DFT results

Q: What does optB86b-vdW on r²SCAN geometries give for silver diffusing interstitially in TaN (space group P-62m) (remark: not checked against measurements; may not be converged with the cell's size)?
A: The transition-state solution energy of Ag, highest saddle, vs. elemental bulk Ag is 12.65 eV.

Q: What does RPBE on r²SCAN geometries give for iridium diffusing interstitially in MoSi2 (space group I4/mmm) (remark: not checked against measurements; may not be converged with the cell's size)?
A: The transition-state solution energy of Ir, highest saddle, vs. elemental bulk Ir is 7.16 eV.

Q: What does r2SCAN give for chromium diffusing interstitially in ZrB2 (space group P6/mmm) (remark: not checked against measurements; may not be converged with the cell's size)?
A: The transition-state solution energy of Cr, highest saddle, vs. elemental bulk Cr is 10.84 eV.